Calculated properties

With r2SCAN+rVV10, we obtain for CsBeCl₃ [R-3c, no. 167] a mass per unit volume of 2.12 g/cm3 and a cohesive energy per atom of 3.65 eV/atom.
Calculations on NbV₃O₆ [P2₁, no. 4] with r2SCAN+U yield a mass per unit volume of 5.26 g/cm3 and an E_compound − E_competing phases of 34 meV per atom.
With r2SCAN+rVV10, we obtain for CuAu-I ordered InGaAs2 [P-4m2] a mass per unit volume of 5.50 g/cm3, an E_compound − E_competing phases of 23 meV per atom and a cohesive energy per atom of 3.33 eV/atom.
Calculations on KCuCl₃ [Cmcm, no. 63] with r2SCAN+rVV10 yield a mass per unit volume of 2.55 g/cm3, an E_compound − E_competing phases of 75 meV per atom and a cohesive energy per atom of 3.15 eV/atom. When KCuCl3 (monoclinic, P21/c) is measured, the density is 2.86 g/cm³.
Calculations on Rb2RuTaO6 [Imma] with r2SCAN+rVV10 yield a mass per unit volume of 6.22 g/cm3, an E_compound − E_competing phases of 45 meV per atom and a cohesive energy per atom of 5.49 eV/atom.
Calculations on MgCrO3 [Pc] with r2SCAN+U+rVV10 yield a mass per unit volume of 4.33 g/cm3.
With r2SCAN+rVV10, we obtain for Na2MgSe2 [P21/c] a mass per unit volume of 3.13 g/cm3 and a cohesive energy per atom of 3.26 eV/atom.
With DFT (PBE), we obtain for Fe4Co9 [R-3m] a mass per unit volume of 8.33 g/cm3, an E_compound − E_competing phases of 98 meV per atom, a cohesive energy per atom of 4.93 eV/atom and a total DOS at the Fermi energy of 1.04 per eV per atom.
Calculations on CsMo₂I₂Br₅ [I4₁/amd, no. 141] with r2SCAN+U+rVV10 yield a mass per unit volume of 4.95 g/cm3.
Calculations on CoFe2O2F4 [P42/mnm] with r2SCAN+U yield a mass per unit volume of 4.60 g/cm3 and an E_compound − E_competing phases of 42 meV per atom.
Calculations on RbPbLuF₆ [P1, no. 1] (spin-restricted) with DFT (PBE) yield a mass per unit volume of 6.62 g/cm3 and a cohesive energy per atom of 4.82 eV/atom.
Calculations on Zr₃PdPt₂Sn₃ [P3m1, no. 156] with r2SCAN meta-GGA yield a mass per unit volume of 9.64 g/cm3, an E_compound − E_competing phases of 0 meV per atom and a cohesive energy per atom of 5.76 eV/atom.